Simulation summary

## monoclinic Ag2In2STe2Se (C2)
vdW-DF2 results
Debye temperature from elastic constants: 149.5 K

## monoclinic La3YO6 (Cm)
PBEsol results
Debye temperature from elastic constants: 297.9 K

## monoclinic Sc3MoN4 (P2/c)
PBEsol results
Debye temperature from elastic constants: 828.9 K

## monoclinic zirconium digermanide (P21/m)
PBEsol results
Debye temperature from elastic constants: 414.7 K

## orthorhombic MoCu4Ni3 (Pmm2)
PET-OMat-S (machine-learned potential) results
Debye temperature from elastic constants: 371.3 K

## orthorhombic Sc4CSe3 (Cmmm)
PBEsol results
Debye temperature from elastic constants: 464.7 K

## orthorhombic Sr3MgIn (Cmcm)
PBEsol results
Debye temperature from elastic constants: 199.1 K

## orthorhombic Ta3Mo2Rh (Cmmm)
PBEsol results
Debye temperature from elastic constants: 362.2 K

## monoclinic TaAu5 (C2/m)
PBEsol results
Debye temperature from elastic constants: 185.2 K

## monoclinic Mg8Rh2Au (C2/m)
PBEsol results
Debye temperature from elastic constants: 298.6 K

## Sn2Si5 (C2/m)
PBEsol results
Debye temperature from elastic constants: 397.1 K

## BaSrH2Br4 (Pm)
r2SCAN results
Debye temperature from elastic constants: 170.8 K